Computed values

Within PET-MAD-S 1.6 (machine-learned potential), a neutral Ta-on-Cu antisite in TiTaCu2Ge4 (P4mm) (32-atom cell, from the pure elements) is found to have a defect formation energy of 0.93 eV. Within SevenNet-0 (machine-learned potential), rhombohedral Ba3Si2GeO9 (R-3m, #166) is found to have an elastic constant C44 of 51.57 GPa, a highest zone-centre vibration of the computed cell of 697.8 cm⁻¹, a Poisson's ratio (Hill average) of 0.265, a longitudinal speed of sound in a polycrystal of 5.836 km/s, a transverse speed of sound in a polycrystal of 3.298 km/s and an elastic Debye temperature of 468.9 K. Mg2Cd3STe4 (Imm2) was studied in SevenNet-0 (machine-learned potential), where its shear modulus (Hill average) equals 10.76 GPa, its Young's modulus (Hill average) equals 29.35 GPa, its Poisson's ratio (Hill average) equals 0.364, its longitudinal speed of sound in a polycrystal equals 3.282 km/s, its transverse speed of sound in a polycrystal equals 1.520 km/s and its elastic Debye temperature equals 158.8 K. rhombohedral Mg8N4H3F (R-3m, #166) was studied in WC (remark: doubtful: it includes the strain energy of another functional's geometry), where its energy of formation equals -0.88 eV/atom. Sr3AgIn (Cmcm) was studied in r²SCAN, where its volume equals 36.5 Å³/atom. Within PBEsol, a Ta_Sc center in tetragonal Cu4Ni2Sc (I4/mmm, #139) (1/4 substitution) is found to have a substitution energy of 1.78 eV. Within r²SCAN, a (10-11) surface slab of Ga3Ba (film thickness ~7 Å) is found to have a work function of 3.43 eV. Within LDA, monoclinic In3Ag8Sr3 (C2/m, #12) is found to have a density of states within about 0.4 eV of the Fermi level of 0.445 states/eV per atom. monoclinic SnTl2F2Br2Cl2 (C2/m, #12) was studied in HSE06, where its computed band gap equals 3.44 eV. Within r²SCAN, CrMn2Ni (P4/mmm) (remark: doubtful) is found to have a density of states within about 0.4 eV of the Fermi level of 0.740 states/eV per atom and a largest spin moment on one atom of 3.295 μB. orthorhombic Al2CuAu6(010) (Fmmm, #69) (11.2 Å thick) was studied in PBEsol, where its work function equals 4.71 eV. Within PET-OMat-S (machine-learned potential), monoclinic VTa3Hf2C6(100) (C2/m, #12) (4.7 Å thick) is found to have a surface energy of 3.16 J/m2. A neutral V_Cl center in a sheet of PdCl2 (36-site supercell) was studied in r²SCAN, where its net spin moment of the cell equals 1 μB and its largest spin moment on one atom equals 0.603 μB. Within HSE06, a Cd_Ag center in tetragonal HgAg2O4 (I41/a, #88) (1/8 substitution) is found to have a lattice constant a of 6.071 Å, a lattice constant c of 9.853 Å, a mean distance from the doped site to its 4 nearest neighbours of 2.135 Å and a change in volume per atom of 1.262 %. Within HSE06, Sr2HfTiO6 (I4/m) is found to have an energy of formation of -3.43 eV/atom. Within PET-OMat-S (machine-learned potential), rhombohedral Sn4Ni2Pt(0001) (R-3m, #166) (8.9 Å thick) is found to have a surface energy of 0.81 J/m2.